Computed values

Task: estimate the rev-vdW-DF2 result for Mo in place of one Ta atom 0.6 Å below the N-terminated ε-TaN(10-11) surface.
Answer: perpendicular height of molybdenum measured from the outermost atoms of the clean surface -0.63 Å, off-center displacement of Mo 0.08 Å, nearest-neighbor Mo–N distance 1.96 Å, nearest-neighbor Mo–Ta distance 2.80 Å, Mo Bader charge 1.06 e and largest host-lattice atomic displacement u<sub>max</sub> 0.06 Å

Task: estimate the HSE06-D3(BJ)//r²SCAN+rVV10 result for the reaction Pb* + 2 F* + H(Me2amd)(g) → Pb vacancy + PbF(Me2amd)(g) + HF(g) (Me2amd = N,N'-dimethylacetamidinate) at a top Pb atom (originally bonded to 7 F) on β-PbF<sub>2</sub> (111) surface (1.35 nm² cell) (remark: r2SCAN+rVV10 missed its lab check on which materials etch; may include a rearrangement of the surface; the vacancy's form may be peculiar to r2SCAN+rVV10).
Answer: ΔE<sub>overall</sub> per atom removed 3.22 eV

Task: estimate the r²SCAN-D4//ωB97X-D3(BJ) result for the product complex of the gas-phase ligand exchange TaCl5 + GeH4 → TaHCl4 + GeH3Cl (singlet) (remark: not checked against measurements).
Answer: ΔH_298 with respect to the isolated reactants 44.2 kJ mol⁻¹

Task: estimate the ωB97M-V//r²SCAN+rVV10 result for the etch reaction ZrF4(s) + 2 Htfac(g) → ZrF2(tfac)2(g) + 2 HF(g) (tfac = trifluoroacetylacetonate) of bulk ZrF4 (C2/c) (remark: only r2SCAN+rVV10 has a lab check's verdict).
Answer: ΔE<sub>overall</sub> per atom removed 2.04 eV

Q: What does HISS give for amorphous In-Ta-O (In:Ta = 5:1) (remark: a learned potential made the glass; not checked against measurements; larger cells give narrower gaps)?
A: The computed band gap including tail states is 3.53 eV.

Q: What does GGA-PBEsol give for a perovskite cell of 8 SrTiO<sub>3</sub> units with co-substitution of 1 Sr by Na and 1 Ti by Ta (one quasi-random cell, stress-free) (remark: not checked against measurements)?
A: The E − 0.875 E(perovskite SrTiO<sub>3</sub>) − 0.125 E(perovskite NaTaO<sub>3</sub>) is 29.2 meV per formula unit.

Task: estimate the PBEsol ΔSCF on r²SCAN geometries result for an O atom (bonded to 3 Zr at 2.15 to 2.46 Å and 1 Pt at 2.16 Å; 2.2 Å into the amorphous ZrO2 from the electrode's outer plane) in a stack of Pt/a-ZrO<sub>2</sub>/Pt junction with (111)-oriented electrodes (remark: atoms' shifts narrowly missed their lab check; one small model of the interface; the shift's zero is unsure by a few tenths of an eV).
Answer: ΔE<sub>B</sub>(O 1s) relative to the a-ZrO<sub>2</sub> average taken 3–5.5 Å from the metal electrode 0.40 eV, initial-state term of ΔE<sub>B</sub>(O 1s) relative to the mean E<sub>B</sub> at 3–5.5 Å from the metal in the a-ZrO<sub>2</sub> 1.02 eV and final-state (relaxation) component of the O 1s chemical shift referenced to the mean peak position in amorphous ZrO<sub>2</sub> at 3 to 5.5 Å from the metal -0.62 eV

Task: estimate the LAK on r²SCAN geometries result for an O atom (bonded to 1 In and 3 Zn; 2.94 Å from the defect) at an O vacancy (charge +2; the missing O was bonded to 1 In and 2 Zn; nearest metals Zn at 2.2 Å, In at 2.2 Å, Zn at 2.2 Å, Zn at 2.5 Å and Zn at 2.8 Å) in amorphous In-Zn oxide (In:Zn = 1:3) (remark: such values missed their lab check; a learned potential made the glass).
Answer: ¹⁷O NMR quadrupolar coupling parameter C_Q -2.96 MHz

Task: estimate the DD-r²SCAN result for a Sc monovacancy (VSc) in cubic scandium oxide (Ia-3, cubic) (on the Sc site with 6 O neighbours at a mean 2.12 Å, net spin 1 μB at charge -2 and 0 μB at charge -3) (remark: one charge is never the lowest (negative U); such values missed their lab check).
Answer: emission linewidth at 0 K for electron capture by the -2 charge state 0.66 eV

Q: What does r²SCAN+rVV10 give for the etch step *Y + *OH + HF(g) → *Y-F + H2O(g) (HF turning OH into H2O; once the site has reacted with 1 HF) on bixbyite-structured Y<sub>2</sub>O<sub>3</sub> (111) surface without adsorbates (1.94 nm² cell) (remark: charges from the smooth valence density)?
A: The atoms-in-molecules charge on the reacting oxygen atom in the transition structure is -1.38 e, the atoms-in-molecules charge on the reacting fluorine atom in the transition structure is -0.82 e and the atoms-in-molecules charge on the reacting hydrogen atom in the transition structure is 0.73 e.

Task: estimate the rev-vdW-DF2 result for the reaction Al(N(CH3)2)3Cl* → Al(N(CH3)2)2Cl* + N(CH3)2* on Al/Cu-terminated θ-CuAl2(101) (remark: this method missed its lab check; the surface itself rearranges; the barrier may be too low, as DFT didn't follow the whole path).
Answer: intrinsic activation energy of the surface step, from the adsorbed reactant 0.15 eV

Task: estimate the HSEsol result for a Si-for-Ga substitution adjacent to a Mg-for-Ga substitution (SiGa–MgGa) in beta-gallium oxide (in its lowest form at each charge) (remark: not checked against measurements).
Answer: relaxation volume at charge +1, Fermi level at the top of the valence band -0.6 Å3 and defect relaxation volume in charge state +1 at E<sub>F</sub> = E<sub>CBM</sub> 6.5 Å3